First-principles data

At the mBEEF level, TiCrSb (space group Pnma) (remark: doubtful) shows a net magnetic moment μ of 0.00 μB/atom.

According to r2SCAN, LaCoAl4 (space group Cmcm, no. 63) has a mean density of states in a window of roughly ±0.4 eV centred on EF of 0.423 states/eV per atom.

At the PBEsol+SOC level, MnSn2 (manganese distannide) (space group P4/mmm, no. 123) (remark: not the ground state) shows a net magnetic moment μ of 1.00 μB/atom.

According to r2SCAN-L, Ti2Co4AlIr (space group P4/mmm) (remark: doubtful: it includes the strain energy of another functional's geometry) has a formation enthalpy of -0.46 eV per atom.

According to mBJ, ScAgSe2 (space group P-3m1, no. 164) ((10-10) in-plane biaxial strain of +2.25%) has an average electron effective mass of 0.62 m0.

According to BEEF-vdW, Ga2O3 (gallia) (space group P6_3/mmc, no. 194) has an elastic stiffness constant C33 of 295.1 GPa, an elastic stiffness constant C44 of 89.25 GPa, a ν_VRH of 0.346, a longitudinal wave speed cL in a polycrystal of 6.681 km/s, a transverse elastic wave velocity in the polycrystal of 3.245 km/s and a Debye temperature derived from elastic moduli of 492.1 K. As measured, Ga2O3 (C2/m) has a Debye temperature of 738 K. As measured, Ga2O3 (β, C2/m) has a Poisson's ratio of 0.295 (Voigt average from measured single-crystal stiffnesses).

At the MACE-MPA-0 (machine-learned potential) level, Ag2Zn2AlGaSe6 (space group P1) (-4.5% uniaxial strain along [010]) shows an atomic volume of 24.6 Å³/atom.

At the r2SCAN+rVV10 level, α-CW2 (space group P-3m1, no. 164) shows a theoretical Eg of 0.00 eV. Experimentally, CW2 (orthorhombic, Pbcn) has a band gap of 0 eV (metallic, no gap).

According to r2SCAN, KBiHfTiO6 (space group F-43m) (remark: doubtful) has a directionally averaged hole effective mass (harmonic mean) of 1.532 m0.

At the r2SCAN level, Cu3Fe2Co (space group Pm, no. 6) (at p = 6 GPa) shows a mean density of states in a window of roughly ±0.2 eV centred on EF of 0.521 states/eV per atom, a spin polarisation of the electronic states near the Fermi level of -43.62 % and a largest on-site spin moment of 2.720 Bohr magnetons.

At the HSE06 level, RbPbRhF6 (space group F-43m, no. 216) shows an atomic volume of 15.3 Å³/atom.

According to PBEsol, Ti2FePdSb2 (space group I-42d, no. 122) (at p = 2.5 GPa) has an atomic volume of 17.5 Å³/atom.

According to HSE06, ScSeF (space group P6_3mc, no. 186) has a theoretical direct band gap of 2.981 eV.

According to LDA, HfZrS2Se2 (space group P2/m) has a compression modulus of 45 GPa.

According to PET-OMat-S (machine-learned potential), NiPd7Al8 (space group Cm, no. 8) has a formation enthalpy of -0.68 eV per atom.

According to rVV10, C5FeO5 (space group C2/c, no. 15) (at p = 1 GPa) (remark: doubtful) has a directionally averaged hole effective mass (harmonic mean) of 5.359 m0.

At the PBEsol level, Sr6SiGeO2 (space group P4/mmm, no. 123) shows an atomic volume of 24.9 Å³/atom.

According to v2-sregTM, In6NSb5 (space group Pmmm, no. 47) (remark: doubtful) has an extinction coefficient κ (λ = 589 nm) of 5.145.

At the PET-OMat-S (machine-learned potential) level, Hf4NbMoN6 (space group Amm2, no. 38) (remark: without LO-TO splitting) shows a highest optical phonon frequency at Γ of 639 cm^-1.

At the r2SCAN+SOC level, CoPt4 (space group I4/mmm, no. 139) ((001) in-plane biaxial strain of +1.6%) shows a net magnetic moment μ of 0.62 μB/atom.

At the PBEsol level, ZnSnH6 (space group R-3, no. 148) shows a formation enthalpy of 0.29 eV per atom.

According to PBEsol, Ag2CoSnS4 (space group I-42m) has a formation enthalpy of -0.22 eV per atom.

According to PBEsol, Ba2SrCl6 (space group P-62m, no. 189) has a compression modulus of 40 GPa.

At the r2SCAN+D3(BJ) level, Sc5SbTe4 (space group Immm) shows a formation enthalpy of -1.30 eV per atom.